DFT results

Be2 P4 Si1 Sn1 in No. 82
functional: r2SCAN
static dielectric constant: 11.0

As2 Ba4 S1 in No. 122
functional: r2SCAN and r2SCAN+rVV10
static dielectric constant: 22.4

SrMnTeO6 in P312
functional: r2SCAN+U and HSE06
static dielectric constant: 10.1

F6 Ge1 Te2 Zn3 in No. 5
functional: r2SCAN
static dielectric constant: 10.0

calcium orthotellurate in No. 148
functional: r2SCAN
static dielectric constant: 8.6

Ca4Hf4O11 in Pm
functional: r2SCAN
static dielectric constant: 33.9

Ag1 Cd2 In1 S4 in No. 8
functional: r2SCAN and r2SCAN+rVV10
static dielectric constant: 9.7

C2 O2 Rb1 in No. 12
functional: r2SCAN
static dielectric constant: 5.5

Ba1 Cu1 La1 S3 in No. 62
functional: r2SCAN
static dielectric constant: 16.1

CsMnBr3 in P63/mmc
functional: r2SCAN+U+rVV10 and HSE06
static dielectric constant: 7.4

Ba2LaCu5S6 in C2/m
functional: r2SCAN
static dielectric constant: 15.0

BaCu2GeS4 in P3121
functional: r2SCAN
static dielectric constant: 10.4

Bi2 F1 Nb1 O5 in No. 29
functional: r2SCAN
static dielectric constant: 92.7

B4 Ho2 Ni1 O10 in No. 14
functional: r2SCAN+U and HSE06
static dielectric constant: 9.4

F5 O2 Sn1 in No. 5
functional: r2SCAN+rVV10 and HSE06
static dielectric constant: 10.5

aluminum selenide in No. 9
functional: r2SCAN and r2SCAN+rVV10
static dielectric constant: 8.1

Al2 Eu1 Se4 in No. 66
functional: r2SCAN+rVV10 and HSE06
static dielectric constant: 8.9

O9 Si3 Sn1 Sr1 in No. 188
functional: r2SCAN
static dielectric constant: 7.3

Cs4FeO3 in P-1
functional: r2SCAN+U+rVV10 and HSE06
static dielectric constant: 10.4

In2 Mg1 Se2 Te2 in No. 5
functional: r2SCAN and r2SCAN+rVV10
static dielectric constant: 9.8

P5 Sb1 in No. 8
functional: r2SCAN and r2SCAN+rVV10
static dielectric constant: 12.6

Al3AsTe3 in Cm
functional: r2SCAN and r2SCAN+rVV10
static dielectric constant: 10.0

Ag1 Ga1 Se1 Te1 in No. 9
functional: r2SCAN and r2SCAN+rVV10
static dielectric constant: 11.4

cubic cesium potassium antimonide
functional: r2SCAN and r2SCAN+rVV10
static dielectric constant: 13.3

Cr1 Ni1 O5 P1 in No. 15
functional: r2SCAN+U and HSE06
static dielectric constant: 7.7

Hg3H2As2O8 in C2/c
functional: r2SCAN and r2SCAN+rVV10
static dielectric constant: 10.3

BaCrSi4O10 in P4/ncc
functional: r2SCAN+U and HSE06
static dielectric constant: 6.3

tungsten diselenide in No. 186
functional: r2SCAN and r2SCAN+rVV10
static dielectric constant: 11.7
experiment: WSe2 (P63/mmc): static permittivity = 16 (in the basal plane)

Ba1 S2 Sn1 in No. 14
functional: r2SCAN and r2SCAN+rVV10
static dielectric constant: 15.2

Ba2 Co1 O5 Y1 in No. 14
functional: r2SCAN+U and HSE06
static dielectric constant: 20.8

Ca2AlCrO5 in Ima2
functional: r2SCAN+U and HSE06
static dielectric constant: 12.2

Fe1 Mg6 O8 in No. 225
functional: r2SCAN+U and HSE06
static dielectric constant: 8.6